Simulation summary

PBEsol gives the band of the Mo-C stretch of CH3 bonded to Mo and Si (mixed with the skeletal bend at Si bonded to three C and three Mo; symmetric Mo-Si stretch of Si bonded to three C and three Mo; one mode per cell) at the reacting site before the step Cl* + SiMe3* → SiMe3Cl (earlier: SiMe3Cl dissociates at its bond to Cl) on Mo(110) (clean) (slab model with a cell area of 1.1 nm²) a mean internuclear distance r of the bonds taking part in the stretch of 2.552 Å.
PBEsol on r2SCAN geometries predicts that Pt substituted at the Ni position in non-crystalline Ni60Nb40 (mean value over the sites sampled) (remark: not checked against measurements; a learned potential made the glass; only 2 sites gave a value; sites were chosen for an easy hop of the host's atom) has a binding energy with an adjacent nickel vacancy, positive when binding is favorable of 0.19 eV and an activation barrier for a jump into an adjacent vacant Ni site of 0.34 eV.
HSE06 gives a missing nitrogen atom with 2 added hydrogen atoms near the Si(001)/Si3N4 interface (depth in a-Si3N4 = 2.1 Å, relative to interface 1) (remark: one site in one model; one charge is only metastable; the passivant doesn't stay bonded at the defect; this method missed its lab check) an E(+2/+1) − E_V, with E_V of Si of -0.79 eV.
r2SCAN+rVV10//rev-vdW-DF2 gives the reaction Ta(NH3)Cp(CO)4* → TaCp(CO)4* + NH3* on N-terminated ε-TaN(10-11) (remark: this method puts whole depositions too far uphill) a reaction energy at infinite separation of the adsorbed species of -1.18 eV.
r²SCAN gives an In atom (bonded to 6 O; 2.04 Å from the defect) at an O vacancy (charge +2; the missing O was bonded to 1 In, 2 Ga and 1 Zn; nearest metals In at 2.0 Å, Ga at 2.3 Å, Zn at 2.4 Å, Ga at 2.4 Å and In at 2.7 Å) in amorphous InGaZnO_x (In/Ga/Zn molar ratio 1/3/2) (remark: such values missed their lab check, which had only other elements; a learned potential made the glass; includes a lasting rearrangement of the glass) an indium-115 quadrupolar coupling C_Q of 252 MHz and a η (EFG) of 0.65.
PBEsol predicts that the band of the antisymmetric Al-N stretch of N bonded to three Al and Hf (3 modes per cell) at the reacting site after the step N-H* + N-Hf(NH2)3* → (N)2Hf(NH2)2* + NH3 (earlier: HfCl4 binds at N-H and loses Cl as HCl, then NH3 replaces the grafted group's Cl with NH2, releasing HCl (three times)) on NH2/H-terminated AlN(10-10) (one NH2 on each surface Al, one H on each surface N) (slab model with a cell area of 0.9 nm²) (remark: the product may have lower forms) has an intensity-weighted mean harmonic frequency of 759 cm-1.
r²SCAN gives cobalt interstitial in hydrogenated SiCN glass, 21 at.% hydrogen (Fermi level in the centre of the gap) (remark: not checked against measurements; the glass is a bond-switching model; the guest binds to a flaw of the glass in some cells) a most stable charge state of 0.00 e.
HSE06 on r2SCAN geometries predicts that a Ga atom (bonded to 4 O at 1.84 to 1.86 Å) (the higher in coupling of 2 such) in amorphous Ga-Zn oxide (Ga:Zn = 2:1) (defect-free, quenched sample 3) (remark: such values missed their lab check; a learned potential made the glass) has a ⁷¹Ga quadrupolar coupling constant C_Q of 8.2 MHz.
DD-r2SCAN predicts that Be on Ga's site next to a vacancy of Ga in wurtzite GaN (P63mc) (net spin 3 μB at charge -1 and 2 μB at charge -2, in a metastable form at charge -2) (remark: the spin is unsure; the carrier changes its orbital on the way; such barriers missed their lab check, and real ones can be far lower) has a Marcus barrier for electron capture in charge state -1 of 0.52 eV and a nonradiative hole capture barrier in the Marcus approximation, charge state -2 before capture of 0.94 eV.
PBEsol ΔSCF on r2SCAN+rVV10 geometries predicts that a W atom (in C5O5W; bonded to 5 C, and to Ti of the surface) of the adsorbed product of the step W(CO)6 → W(CO)5* + CO* on pristine TiN(100) (at a coverage of 0.86/nm²) (remark: its lab check passed, but had no case like this; the program warned about the relaxation's electronic state; its calibration, in a metal, may not carry over; the product may have lower forms; less sure for a transition metal in a compound) has a W 4f7/2 binding energy (referenced to the Fermi level, calibrated to one measured line) of 31.15 eV.
r2SCAN+rVV10 predicts that the reaction H2S(g) → SH* + H* (dissociative adsorption) at the two atoms of one dimer (bare As and bare As) on clean β2(2×4) reconstruction of InAs(001) (top-layer dimer, 2.96 nm² cell) (remark: the saddle may be that of another motion) has a ΔZPE of the activation barrier (from an intermediate) of 0.00 eV and a zero-point vibrational contribution to the energy of the activated complex, relative to the separated reactants of 0.04 eV.
RPBE on rescaled r2SCAN geometries predicts that the O_i defect in CoSi2 (cobalt disilicide) (Fm-3m, No. 225) (p(O2) = 1 bar, compound formation neglected) (remark: not checked against measurements; beyond the dilute limit, so only a formal value) has a base-10 logarithm of the solid solubility of oxygen at 100 °C in atoms per matrix atom of 3.9, a base-10 logarithm of the solid solubility of oxygen at 400 °C in atoms per matrix atom of 0.7 and a base-10 logarithm of the solid solubility of oxygen at 800 °C in atoms per matrix atom of -0.7.
CCSD(T)//ωB97X-D3(BJ) predicts that the gas-phase dissociative ionization e⁻ + Hdmamp → CH3C(CH2)(CH3)OH + NMe2⁺ (rearranged) + 2 e⁻ (parent molecule: 1-dimethylamino-2-methyl-2-propanol) has a thermodynamic energy threshold E_thr at 0 K of 9.15 eV.
DD-r2SCAN predicts that a defect pair of vanadium replacing silicon and a missing silicon atom in 4H-silicon carbide (hk configuration on Si sites, total magnetic moment 1 μ_B for q = -2 and 0 μ_B for q = -3) (remark: the spin is unsure; may be a broken-symmetry spin state) has a (−2/−3) defect level above the top of the valence band of 2.76 eV and a (−2/−3) defect level below the bottom of the conduction band of 0.74 eV.
transition-state theory with Eckart tunneling on ωB97M-V//ωB97X-D3(BJ) gives the gas-phase protolysis Si(CH3)(N(CH3)2)(NH2)2 + NH3 → Si(N(CH3)2)(NH2)3 + CH4 (remark: this method missed its lab check on rates) a log10 of the per-collision reaction probability at 100 °C in the high-pressure limit of -30.6, a log10 of the per-collision reaction probability at 200 °C in the high-pressure limit of -25.3, a log10 of the per-collision reaction probability at 300 °C in the high-pressure limit of -21.8 and a log10 of the per-collision reaction probability at 400 °C in the high-pressure limit of -19.3.
HISS predicts that an O vacancy with 2 N in place of 2 O beside it near the interface of orthorhombic Hf0.5Zr0.5O2(100) on amorphous Al2O3 (depth in a-Al2O3 = 0.7 Å, relative to interface 1) (remark: one site in one model; a metastable level in HSE06; the same calculation in HSE06 missed its lab check) has a (+2/+1) charge transition level above the VBM of orthorhombic Hf0.5Zr0.5O2 of 3.26 eV and a (+1/0) charge transition level above the VBM of orthorhombic Hf0.5Zr0.5O2 of 3.00 eV.